First-principles data

[HSE06 hybrid DFT] wurtzite AlN, yttrium–zirconium complex (YAl–ZrAl), lowest-energy structure taken separately for each charge (remark: not checked against measurements): algebraically smallest eigenvalue of Pij, the elastic dipole tensor, in the -1 charge state with EF at the valence-band edge (positive if the crystal expands) = 12.1 eV, intermediate principal double-force moment of the defect (elastic dipole, positive = expansive), charge -1, Fermi level at the top of the valence band = 40.1 eV, highest principal component of the elastic dipole tensor, P_max (charge state -1, Fermi level at the valence band maximum, positive for expansion of the host) = 41.6 eV
[r2SCAN meta-GGA] baddeleyite-type HfO₂, aluminum–tungsten complex (AlHf–WHf), lowest-energy structure taken separately for each charge (remark: the supercell may bias an open shell's anisotropy; not checked against measurements): algebraically smallest eigenvalue of Pij, the elastic dipole tensor, in the -1 charge state with EF at the valence-band edge (positive if the crystal expands) = -19.7 eV, intermediate principal double-force moment of the defect (elastic dipole, positive = expansive), charge -1, Fermi level at the top of the valence band = -6.4 eV, highest principal component of the elastic dipole tensor, P_max (charge state -1, Fermi level at the valence band maximum, positive for expansion of the host) = -4.9 eV
[HSE06 hybrid DFT] α-quartz SiO₂, boron–nitrogen complex (BSi–NO), lowest-energy structure taken separately for each charge (remark: the spin is unsure; the supercell may bias an open shell's anisotropy; not checked against measurements): lowest principal elastic dipole moment at charge 0 (positive sign: defect expands the lattice) = -2.8 eV, middle principal value of the elastic dipole tensor Pij at q = 0 (positive = expands the crystal) = -2.4 eV, maximum eigenvalue of the elastic dipole tensor Pij for q = 0 (positive = expansive) = 0.3 eV
[DD-r2SCAN] c-Si, selenium–selenium complex (SeSi–SeSi), lowest-energy structure taken separately for each charge: algebraically smallest eigenvalue of Pij, the elastic dipole tensor, in the +2 charge state with EF at the valence-band edge (positive if the crystal expands) = 1.7 eV, intermediate principal double-force moment of the defect (elastic dipole, positive = expansive), charge +2, Fermi level at the top of the valence band = 1.7 eV, highest principal component of the elastic dipole tensor, P_max (charge state +2, Fermi level at the valence band maximum, positive for expansion of the host) = 18.5 eV